Computed values

With one-shot HSE06 on r2SCAN+rVV10 orbitals and geometries, we obtain for an m-ZrO₂ (1̄11) slab in vacuum (P21/c, 6 cation layers) (bare slab, 2 Ga_Zr + 1 V_O per 44 Å² cell, Ga in the topmost cation layer) (remark: not checked against measurements; the k-mesh can miss a band edge) a depth of the valence band maximum below the vacuum level of the face near the dopants of 7.86 eV, an energy from the valence band maximum to the vacuum level at the far face of 7.59 eV, a surface electron affinity on the side of the slab closer to the dopants of 2.69 eV, an electron affinity (EA) at the face farther from the dopants of 2.42 eV and a theoretical VBM–CBM gap (counting any surface states) of 5.17 eV.
Calculations on one Cl atom replacing one O atom in a-In₂O₃ with HISS (remark: a learned potential made the glass; not checked against measurements; the sites that gave a value needn't be typical; some of the neutral vacancies are shallow in r2SCAN, and may ionise in a larger cell) yield a standard deviation over sites of the Fermi level, counted upwards from the conduction band minimum, at which the ion takes two electrons and parts into a neutral O vacancy and a distant ion (charge +1) of 0.13 eV.
Calculations on an O atom (bonded to 1 In and 2 Ga; 3.01 Å from the defect) at interstitial H (charge +1; as a hydroxyl; nearest metals Zn at 2.6 Å, Ga at 2.8 Å, In at 2.8 Å, In at 2.8 Å and Ga at 2.9 Å) in non-crystalline In–Ga–Zn oxide with [In]:[Ga]:[Zn] = 2:1:3 with r²SCAN (remark: such values missed their lab check; a learned potential made the glass; includes a lasting rearrangement of the glass) yield an electric quadrupole coupling constant C_Q of the O-17 nucleus of 4.47 MHz and an asymmetry ηQ of the quadrupole coupling tensor of 0.68.
Calculations on gaseous butyrolactone (name: γ-butyrolactone) with G0W0@ωB97X-D3(BJ)//ωB97X-D3(BJ) yield an electron binding energy of occupied level 7, numbered downward from the highest with degenerate levels taken together of 15.0 eV, an electron binding energy of occupied level 8, numbered downward from the highest with degenerate levels taken together of 15.5 eV, an electron binding energy of occupied level 9, numbered downward from the highest with degenerate levels taken together of 15.9 eV, an electron binding energy of occupied level 10, numbered downward from the highest with degenerate levels taken together of 17.3 eV, an electron binding energy of occupied level 11, numbered downward from the highest with degenerate levels taken together of 17.9 eV and an electron binding energy of occupied level 12, numbered downward from the highest with degenerate levels taken together of 19.0 eV.
Calculations on a substitutional Sn impurity at the Y site (Sn_Y) in cubic yttrium oxide (at the Y site with 6 O neighbors (average distance 2.28 Å), spin moment 1 μB in the 0 charge state and 0 μB in the -1 charge state) with r²SCAN (remark: one charge is never the lowest (negative U); such energies were too low in their lab check) yield a vertical luminescence energy for conduction-band electron capture, initial defect charge 0 of 0.52 eV and a vertical optical ionization energy, electron to the conduction band, initial charge state -1 of 3.12 eV.
With LAK on r2SCAN geometries, we obtain for ZnTe (F-43m) with Cl on 6.25% of the Te sites (1.1×10²¹ cm⁻³) (periodic array of neutral dopants, at the undoped r2SCAN+rVV10 lattice, no spin-orbit coupling) (remark: not checked against measurements; the sampled k-points may miss some valleys) an EF − EC (undoped host with the same number of electrons in jellium) of 0.570 eV.
Calculations on an O atom (neighbours Ga at 1.83 Å (which has 4 O), Zn at 2.03 Å (4 O), Zn at 2.03 Å (4 O), Zn at 2.11 Å (5 O)) in amorphous gallium zinc oxide with an atomic Ga:Zn ratio of 1:2 (non-defective cell, melt-quench realization 3, spectrum broadened by 1 eV, photon energies calibrated using the experimental ZnO peak) with r2SCAN with half a core hole (remark: such values missed their lab check; a learned potential made the glass) yield an O K-edge absorption onset at a cross section of 0.25 Mb of 532.33 eV, an E_centroid (O K-edge XAS, 528–548 eV) of 538.94 eV, an energy of the 1st of 2 peaks in the oxygen K-edge X-ray absorption spectrum of 536.0 eV and a position of the 2nd of 2 oxygen K-edge absorption peaks of 543.6 eV.
Calculations on the reaction CoCp(CO)2 → Co(C5H5)(CO)* + CO* (dissociative adsorption) on clean niobium (110) surface (surface supercell of 1.23 nm²) with r2SCAN+rVV10 yield a TS bond length of the Co–C bond that is cleaved of 2.52 Å and a lower bound on the magnitude of the imaginary frequency at the transition state of 118 cm⁻¹.
With optB88-vdW//rev-vdW-DF2, we obtain for the decomposition of surface-bound CH₃CH(CH₃)OH to surface-bound CH₃CH(CH₂)OH and H on Ru(0001) with 11.8 coadsorbed F atoms per nm² (A = 1.02 nm²) (remark: the same calculation in rev-vdW-DF2 missed its lab check on clean surfaces' barriers; the barrier may be too high, as the path starts above the reactants' lowest state; any barrier to entering the layer is left out) an ETS relative to the gas-phase reactant of -0.06 eV.
Calculations on an O atom (of a hydroxyl; neighbours Zn at 1.97 Å (which has 4 O), Zn at 2.06 Å (4 O), Ga at 2.10 Å (5 O); H at 0.984 Å; 0.98 Å from the defect) at interstitial H (charge +1; as a hydroxyl; nearest metals Zn at 2.3 Å, Zn at 2.5 Å, Ga at 2.7 Å, Ga at 3.0 Å and In at 3.0 Å) in amorphous InGaZnO₄ quenched at 270 K/ps with r²SCAN (remark: such values missed their lab check; a learned potential made the glass; the sign means little, as η is near 1) yield an electric quadrupole coupling constant C_Q of the O-17 nucleus of -4.30 MHz and an asymmetry ηQ of the quadrupole coupling tensor of 0.90.
With HSE06 on r2SCAN geometries, we obtain for an H atom (neighbours Ga at 1.52 Å (which has 3 O); nearest O at 2.35 and 2.57 Å) at an O vacancy holding one H (charge -1; as H on metal; the missing O was bonded to 3 Ga; nearest metals Ga at 2.0 Å, Ga at 2.0 Å, Ga at 2.6 Å, In at 3.2 Å and Ga at 3.3 Å) in amorphous indium gallium oxide with an atomic In:Ga ratio of 1:2 (remark: such values missed their lab check, which had only other elements; a learned potential made the glass; metals trap two of the electrons, and in HSE06 such forms are almost never as stable as charge +1) a C_Q (e²qQ/h) of ²H of 0.087 MHz and an asymmetry ηQ of the quadrupole coupling tensor of 0.08.
With G0W0@ωB97X-D3(BJ)//ωB97X-D3(BJ), we obtain for gaseous AsMe2(NiPr2) (name: (diisopropylamino)dimethylarsine) an electron binding energy of occupied level 13, numbered downward from the highest with degenerate levels taken together of 17.1 eV, an electron binding energy of occupied level 14, numbered downward from the highest with degenerate levels taken together of 18.9 eV and an electron binding energy of occupied level 15, numbered downward from the highest with degenerate levels taken together of 19.7 eV.